Simulation summary

We ran derived from HSE06, and from the study of self-trapping (r2SCAN+rVV10, with the carrier's self-interaction removed), with any spin-orbit correction on NaGeSbO5 [C2/c] and found that its computed band gap, with any spin-orbit shift, less the depth of the self-trapped hole's level is 2.13 eV.